AlGa3Zn2O8 (space group No. 166)
functional: MACE-MPA-0 (machine-learned potential)
shear modulus (Hill average): 77.03 GPa
Young's modulus (Hill average): 200.7 GPa
elastic constant C11: 293.1 GPa
elastic constant C12: 121.1 GPa
elastic constant C13: 98.88 GPa
elastic constant C33: 303.7 GPa

Pb2GeSiO8 (space group No. 35)
functional: DFT-PBEsol
density: 7.981 g/cm³
mean distance to the nearest neighbour: 1.892 Å
lattice constant a: 6.533 Å
lattice constant b: 6.560 Å
lattice constant c: 6.245 Å
mean distance from the Pb site to its 6 nearest neighbours: 2.149 Å

MgTi2O4 (space group Fd-3m)
functional: MACE-MPA-0 (machine-learned potential)
volume: 11.1 Å³ per atom

Cr2La2O7 (space group No. 9)
functional: PBE+U
largest spin moment on one atom: 2.230 μB